DFT (r2SCAN) gives GeSi3 (P-4m2) an average volume per atom of 21 Å³ per atom.